TiW3C2Si2 in P3m1
functional: DFT (PBEsol)
volume: 13 A^3/atom